Simulation summary

## La₄Fe₃CoSn₄N₄ (I4̄2m, No. 121)
PBEsol+DMFT results
largest long-lived d-shell local moment in the paramagnetic state: 2.061 μB
highest instantaneous on-site magnetic moment of the d electrons: 2.420 μB

## Mg₃Y₄Ir (P4/mmm, No. 123)
r²SCAN results
a: 3.603 Å
unit cell dimension c: 15.69 Å

## Th2Pd2In (P4/mbm), (100) surface, 3.9 Å film
HSE03 results
WF: 3.22 eV

## LiScPdSn (F4̄3m, No. 216), (110) surface plane, 6.8 Å film
HISS+SOC results
computed band-gap energy: 0.00 eV

## Ca₄Hf₄O₁₁ (Pm, No. 6)
HSE results
computed largest spacing between adjacent energy levels near the Fermi level: 3.291 eV
computed gap between the highest occupied and lowest unoccupied levels: 1.521 eV

## FeCo₃Sn₄ (Im3̄m, No. 229)
SevenNet-0 (machine-learned potential) results
V/N: 15.4 Å³/atom

## MnPd₁₄Ga (P4/mmm, No. 123), zinc substitutional on palladium (ZnPd) (site 2 of 5), 1 in 28
r²SCAN results
remark: doubtful
net μ_spin per cell: 12.99 μB

## VPd (Pnma, No. 62)
r²SCAN results
density of states within about 0.4 eV of the Fermi energy: 1.200 states/eV per atom